DFT results

hybrid DFT (HSE06) predicts that D019 WCo₃ (-2% biaxial strain parallel to (0001)) (remark: doubtful) has a lowest zone-center optical phonon frequency (negative if imaginary) of 114.5 1/cm.
HISS predicts that rock-salt SnTe [Fm-3m] (-2.25% [001] uniaxial strain, lateral dimensions fixed) has a calculated minimum direct energy gap of 0.232 eV. When unstrained SnTe (NaCl type, Fm-3m) is measured, the band gap is 0.18 eV (300 K).
HSE06+D3 predicts that Mo₂SSe₂Te [Pm] (-2% biaxial strain parallel to (001)) has a lowest zone-center optical phonon frequency (negative if imaginary) of 113.6 1/cm.
hybrid DFT (HSE06) gives Mg₅ZnS₂Te₄ [Cm] a ρ_calc of 3.644 g/cc, an average nearest-neighbor distance ⟨dNN⟩ of 2.546 Å, a length of lattice vector a of 7.474 Å, a lattice constant b of 13.15 Å, a cell length c of 7.474 Å and a cell angle beta (conventional cell) of 109.2 degrees.
DFT (r2SCAN) predicts that BaPt [R-3m] has a calculated bandgap of 0.00 eV.
DFT (r2SCAN) gives La₂Pt₂O₃N [Fmmm] a ρ_calc of 10.38 g/cc, an average nearest-neighbor distance ⟨dNN⟩ of 2.204 Å, a length of lattice vector a of 6.834 Å, a lattice constant b of 8.211 Å, a cell length c of 8.325 Å and a ⟨d⟩ from the Pt site to its 4 NNs of 2.067 Å.
DFT-PBEsol predicts that Rb₃SbTe₃ [R3m] has a lowest zone-center optical phonon frequency (negative if imaginary) of 34.58 1/cm.
hybrid DFT (HSE06) predicts that LuNbS4 [C2/c] has a calculated minimum direct energy gap of 1.149 eV.